Simulation summary

CF2C(O)CC(CF3)O* → CF3C(O)CC(CF)O* + F*, Al/Cu-terminated θ-CuAl2(101)
functional: harmonic transition-state theory on r2SCAN+rVV10//rev-vdW-DF2
remark: the same calculation in rev-vdW-DF2 missed its lab check on barriers; the surface itself rearranges
log10(k1/s⁻¹), forward step, T = 200 °C: 7.8
log10(k1/s⁻¹), forward step, T = 300 °C: 8.7
log10(k1/s⁻¹), forward step, T = 400 °C: 9.3
log10 of the backward rate constant in site⁻¹ s⁻¹ at 300 °C and unit coverages: -4.5

gaseous TiF(OH)2, name: fluorodihydroxotitanium
functional: G0W0@ωB97X-D3(BJ)//ωB97X-D3(BJ)
remark: not checked against measurements
binding energy of occupied level 7, counted from the highest, with levels of like energy grouped: 17.5 eV
binding energy of occupied level 8, counted from the highest, with levels of like energy grouped: 30.5 eV
binding energy of occupied level 9, counted from the highest, with levels of like energy grouped: 34.9 eV

H2O adsorbed on Cl-precovered Mo(110) with 5.3 Cl atoms per nm², slab area 1.12 × 10⁻¹⁴ cm² per cell
functional: rev-vdW-DF2
remark: this method missed its lab check on clean surfaces
adsorbate binding energy (negative = attractive): -0.60 eV
ΔE_ads relative to the clean surface (positive = weaker adsorption): 0.08 eV

a-InGaZnO4 surface with an areal OH density of 6.9 × 10¹⁴ cm⁻², reaction O-ZnMe* + H2O → O-Zn(OH)* + CH4 (co-reactant's ligand exchange; following O-H* + ZnMe2 → O-ZnMe* + CH4; the grafted Zn is bonded to two O of the surface), simulation box cross-sectional area: 1.16 nm2
functional: transition-state theory on r2SCAN+rVV10
remark: this method missed its lab check on barriers; a lower path may exist; one patch of a glass that a learned potential made; the barrier may be largely the molecule's release from another site
log10 of the first-order rate constant in s⁻¹ for barrier crossing from the adsorbed state at 400 °C: 2.9

Ga-Zn-O in the amorphous phase (Ga:Zn at. ratio 1:2), O atom (bonded to 1 Ga and 2 Zn; 2.76 Å from the defect) at an O vacancy (charge 0; the missing O was bonded to 1 Ga and 2 Zn; nearest metals Ga at 1.5 Å, Zn at 1.5 Å, Zn at 1.9 Å, Ga at 3.0 Å and Zn at 3.3 Å)
functional: LAK on r2SCAN geometries
remark: such values missed their lab check; a learned potential made the glass; the sign means little, as η is near 1
oxygen-17 quadrupolar coupling C_Q: 3.66 MHz

rutile GeO2 [P42/mnm], vanadium (V, which isn't a vacancy) on Ge's site, charge 0, spin 1/2, about D2h symmetry
functional: HSE06 hybrid DFT
net unpaired spin on all germanium atoms combined: 0.03 electrons
net unpaired spin on all oxygen atoms combined: -0.01 electrons
net unpaired spin on all vanadium atoms combined: 0.98 electrons

S/Ag(111) with 6.9 S atoms nm⁻² adsorbed on the originally clean surface, removal of one surface atom as Ag(g), periodic surface cell, 0.86 nm² in area
functional: RPBE//r2SCAN+rVV10
remark: not checked against measurements; a rebuilt layer, which a real surface needn't reach; an upper bound
energy of removal at the most favourable site found, using surface ligands where any are needed: 2.09 eV

2×1-reconstructed Si(001), otherwise H-terminated, reaction Si4H10(g) → Si2H5* + Si2H5* (dissociative adsorption) at neighbouring atoms of two dimers in one row (bare Si and bare Si), slab model with a 2.36 nm² lateral cell
functional: r2SCAN+rVV10
ΔE_ZPE of the intrinsic activation barrier (adsorbed state → TS): 0.00 eV
ZPE(TS) − ZPE(separated reactants): -0.02 eV
zero-point correction to E_ads before reaction: -0.02 eV
change in zero-point energy from the separated reactants to the product: 0.03 eV

wurtzite GaN [P63mc], B on Ga's site next to Ca on Ga's site, charge 0, Cs symmetry, local vibrational mode: the 3rd highest of 9, mostly of atoms other than the defect's B
functional: PBEsol at r2SCAN's lattice
harmonic wavenumber: 809 1/cm

fluorine-passivated α-Al2O3(0001) with 10.2 fluorine atoms per nm², reaction Al(OiPr)2* + F* + iPrOH(g) → Al(OiPr)3* + HF(g) at a top Al atom (originally bonded to 3 F and 3 O), reconstructed surface, 1.37 nm² cell
functional: HSE06-D3(BJ)//r2SCAN+rVV10
remark: not checked against measurements; the surface has many rebuilt forms, and lower ones may exist
ligand-uptake reaction energy: -0.01 eV

In-Ga-O in the amorphous phase (In:Ga at. ratio 2:1), O atom (bonded to 2 In and 2 Ga; 4.00 Å from the defect) at interstitial H (charge -1; as H on metal; nearest metals Ga at 1.5 Å, In at 2.5 Å, Ga at 2.6 Å, Ga at 3.1 Å and In at 3.4 Å)
functional: HSE06 on r2SCAN geometries
remark: such values missed their lab check; a learned potential made the glass; usually not the lowest form at this charge; includes a lasting rearrangement of the glass
oxygen-17 quadrupolar coupling C_Q: 3.56 MHz

N diffusion toward the bulk at the Rh(100) surface, most weakly bound atom of a 10.4 atoms/nm² N adlayer (6 per cell), the rest remaining adsorbed, from its most stable subsurface site within 2.15 Å of the surface to its most stable site at a depth of 2.15–4.3 Å
functional: RPBE + harmonic transition-state theory on rescaled rev-vdW-DF2 geometries and vibrations
remark: not checked against measurements; a whole plane shifted sideways, so it may depend on the slab's size; metastable, as a structure with one of the layer's atoms under the surface lies lower
common logarithm of the first-order rate constant (s⁻¹) at 200 °C: 4.8
common logarithm of the first-order rate constant (s⁻¹) at 300 °C: 6.2
common logarithm of the first-order rate constant (s⁻¹) at 400 °C: 7.3

α-cristobalite SiO2(101) surface with 4.9 single silanol groups/nm², reaction O-SiMe2(OMe)* + H2O → O-SiMe2(OH)* + MeOH (co-reactant's ligand exchange; following O-H* + SiMe2(OMe)2 → O-SiMe2(OMe)* + MeOH; the grafted Si is bonded to one O of the surface), simulation box cross-sectional area: 1.63 nm2
functional: r2SCAN+rVV10
ΔZPE‡ relative to the adsorbed pre-reaction complex: -0.07 eV
ΔZPE (separated reactants → transition state): 0.04 eV
zero-point correction to the adsorption energy of the unreacted molecule: 0.11 eV
zero-point energy correction to the reaction energy (separated reactants to separated products): 0.11 eV

a 6-atom W cluster on bare monoclinic ZrO2(-111), lowest flat-lying form
functional: r2SCAN+rVV10
shortest W-W distance in the cluster: 2.25 Å
shortest interatomic distance to O in the surface: 2.00 Å
Bader net charge on the supported cluster (positive = electron-deficient): 1.23 e
Σm_Hirshfeld over the cluster atoms (spin only): 0.0 Bohr magnetons
cluster–support adhesion energy, E_adh (gas-phase cluster fixed in the adsorbed geometry as reference, positive for binding): 10.60 eV

thermal ALD of RuAl on Al/Ru-terminated RuAl(110) from [RuCl2(CO)3]2, then Al(CH3CH(CH2)CH3)3, doses: 10 Pa for 2 s then 100 Pa for 10 s, with 5 s purges
functional: a mean-field microkinetic model on RPBE//rev-vdW-DF2 (worse than guessing on published processes)
remark: this model missed its lab check; growth from the precursor alone may be false; the model has no sink for the precursor's carbon, so any that stays limits growth; no growth of RuAl; that may be false, as this functional puts deposition too far uphill
net Al GPC at 100 °C: 0.00 atoms/nm²
net Ru GPC at 100 °C: 0.00 atoms/nm²
net Al GPC at 200 °C: 0.00 atoms/nm²
net Ru GPC at 200 °C: 0.047 atoms/nm²

clean (001) face of HfO2 in the monoclinic phase, C atom (in C4H10AlO; bonded to H, O and 2 C) of reacted AlMe2(OiPr) (split into C4H10AlO (on Hf and O) and CH3 (on Hf)), surface coverage 0.95 nm⁻²
functional: HSE06 ΔSCF on r2SCAN+rVV10 geometries
remark: its lab check passed, but had no case like this; the surface is metastable, as it has a lower form; other products may be lower
C 1s core ionization energy (relative to the vacuum level of the surface with no adsorbate, calibrated using one experimental peak): 292.04 eV